DFT results

MoO2(acac)2 adsorbed on Mo(321) precovered with 5.4 CH3 per nm², 1.67 nm² cell, acac: acetylacetonate by rev-vdW-DF2 (remark: the layer rearranges into a higher form than its reference, and a lower one may exist; the search may have missed a lower arrangement of the layer) → d_min(Mo_ads-Mo_surf) 2.63 Å, closest O(ads)–Mo(surf) contact 2.00 Å, closest C(ads)–Mo(surf) contact 2.27 Å, closest H(ads)–Mo(surf) contact 2.04 Å, largest C-C bond length inside the adsorbate 1.55 Å, longest molybdenum-oxygen bond length in the adsorbate 2.18 Å